We ran DFT (r2SCAN) on Pd₈GdLa₃Cd₄ (space group R3̄m) (remark: doubtful: it includes the strain energy of another functional's geometry) and found that its mixing energy relative to CdLaPd₂ and CdGdPd₂ in the R3̄m structure is 9.211 meV atom⁻¹.